Formula & Symmetry & Theory & Calculated E_gap [eV] \\
\hline
AlAsS3 & C2/m & HSE06 & 2.0 \\
paralstonite barium calcium carbonate & - & HSE06 & 6.1 \\